{"compound": "rhombohedral lead zirconium tin oxide (Pb2ZrSnO6)", "space_group": "#160", "method": "mBJ", "hole effective mass (harmonic mean over directions) [m_e]": 1.099}
{"compound": "cubic sodium potassium vanadium fluoride (Na2KVF6)", "space_group": "#225", "method": "DFT-PBEsol", "formation enthalpy [eV atom⁻¹]": -2.64}
{"compound": "cubic vanadium gallium nitride (V3Ga2N)", "space_group": "#213", "method": "revPBE", "remark": "doubtful: it includes the strain energy of another functional's geometry", "formation enthalpy [eV atom⁻¹]": -0.48}
{"compound": "monoclinic CdO3SZn3", "space_group": "#6", "method": "HSE06@PBE", "calculated minimum direct band gap [eV]": 1.476}
{"compound": "InS", "space_group": "C2/m", "method": "r2SCAN+D3(BJ)", "energy relative to the P-6m2 phase [meV/atom]": 1.06}
{"compound": "GeO", "system": "2D sheet", "method": "HSE06@PBE", "ionisation energy [eV]": 6.24}
{"compound": "rhombohedral Mg-Sc-Cd-Al compound MgSc4CdAl2", "space_group": "#166", "method": "PET-OMat-S (machine-learned potential)", "remark": "without LO-TO splitting", "top zone-centre optical mode [cm^-1]": 274}
{"compound": "ZnIn2GeO6", "space_group": "P-6m2", "system": "at 16 GPa", "method": "MACE-MPA-0 (machine-learned potential)", "atomic volume [Å^3/atom]": 11.3}
{"compound": "trigonal S3SeSnZr", "space_group": "#156", "method": "DFT (LDA)", "calculated band gap [eV]": 0.47}
{"compound": "tetragonal scandium indium aluminum nitride (Sc2InAlN4)", "space_group": "#123", "method": "SevenNet-0 (machine-learned potential)", "atomic volume [Å^3/atom]": 11.3}
{"compound": "trigonal C4GeSnTa4", "space_group": "#156", "method": "DFT (LDA)", "density of states within about 0.2 eV of the Fermi energy [states/eV per atom]": 0.294}
{"compound": "cubic AlGe2O6Ta", "space_group": "#225", "system": "under 4 GPa", "method": "DFT (LDA)", "atomic volume [Å^3/atom]": 10.8}
{"compound": "trigonal yttrium aluminum nitride (YAl5N6)", "space_group": "#164", "method": "SCAN", "calculated minimum direct band gap [eV]": 1.570}
{"compound": "rhombohedral lanthanum bismuth aluminum oxide (LaBiAl2O6)", "space_group": "#155", "method": "HSE06@PBE", "calculated minimum direct band gap [eV]": 4.071}
{"compound": "rhombohedral ruthenium cobalt nickel silicide (Ru2CoNiSi8)", "space_group": "#160", "method": "DFT-PBEsol", "atomic volume [Å^3/atom]": 13.7}
{"compound": "trigonal C2Pb3Si", "space_group": "#156", "method": "DFT-PBEsol", "remark": "doubtful: it includes the strain energy of another functional's geometry", "formation enthalpy [eV atom⁻¹]": 0.80}